When Au3In (space group No. 221) is calculated with SG4 (remark: without LO-TO splitting), the highest Γ-point phonon frequency is 142 cm^-1.
We ran DFT-HSE06 on Rb2CuBi (space group Cmcm) (remark: without LO-TO splitting) and found that its highest Γ-point phonon frequency is 207 cm^-1.
When Sn2Ge5Si (space group No. 156) (uniaxial strain ∥ [0001]: -1.5%) is calculated with PET-OMat-S (machine-learned potential) (remark: without LO-TO splitting), the highest Γ-point phonon frequency is 369 cm^-1.
We ran DFT-PBEsol on YAsTe (space group P4/nmm) (on the lattice of ScAsTe) (remark: without LO-TO splitting) and found that its highest Γ-point phonon frequency is 243 cm^-1.
When B3PAsSb (space group No. 156) (8 GPa) is calculated with PET-MAD-S 1.6 (machine-learned potential) (remark: without LO-TO splitting), the highest Γ-point phonon frequency is 838 cm^-1.
We ran DFT-PBEsol on Rb2NaRhF6 (space group No. 225) (remark: without LO-TO splitting) and found that its highest Γ-point phonon frequency is 541 cm^-1.
When CsCl-type ruthenium monosilicide (space group No. 221) (+2.25% shear deformation between [110] and [001]) is calculated with DFT-r2SCAN (remark: without LO-TO splitting), the highest Γ-point phonon frequency is 264 cm^-1.
When Sn2TiSe4Te2 (space group No. 12) (1.5 GPa) is calculated with r2SCAN+D3(BJ) (remark: without LO-TO splitting), the highest Γ-point phonon frequency is 259 cm^-1.
We ran DFT-PBEsol on MgBiO3 (space group No. 148) ((10-10) in-plane biaxial strain of +1%) (remark: without LO-TO splitting) and found that its highest Γ-point phonon frequency is 534 cm^-1.
We ran PET-OMAD-S (machine-learned potential) on YScP2 (space group No. 166) (remark: without LO-TO splitting) and found that its highest Γ-point phonon frequency is 325 cm^-1.
When NaInAs2O7 (space group No. 5) is calculated with SevenNet-l3i5 (machine-learned potential) (remark: without LO-TO splitting), the highest Γ-point phonon frequency is 852 cm^-1.
We ran PET-OMat-S (machine-learned potential) on K3Na6As2P (space group No. 71) ((010) plane strained biaxially by +3%, remaining dimensions unchanged) (remark: without LO-TO splitting) and found that its highest Γ-point phonon frequency is 190 cm^-1.
When In5P3AsSb (space group No. 8) is calculated with GFN1-xTB (tight binding) (remark: without LO-TO splitting), the highest Γ-point phonon frequency is 340 cm^-1.
We ran PET-OMat-S (machine-learned potential) on Ag2CdTiS2Te2 (space group No. 42) (remark: without LO-TO splitting) and found that its highest Γ-point phonon frequency is 383 cm^-1.
When InAl3N3As (space group No. 6) (16 GPa) is calculated with DFT-HSE06 (remark: without LO-TO splitting), the highest Γ-point phonon frequency is 801 cm^-1.
We ran DFT-r2SCAN on CsCdSbCl6 (space group No. 149) (remark: without LO-TO splitting) and found that its highest Γ-point phonon frequency is 248 cm^-1.